Computed values

P21/c monoclinic Hf0.5Zr0.5O2 with 3.12% Ga and 3.12% Sc cation-site substitution and 1.56% compensating O-site vacancies, no applied stress, one SQS realization with cell contents Hf15Zr15GaScO63 / HSE06 on r²SCAN+rVV10 geometries (remark: not checked against measurements) / highest filled level relative to the polar Pca21 phase's (aligned at the anions) 0.02 eV / lowest empty level relative to the polar Pca21 phase's (aligned at the anions) 0.23 eV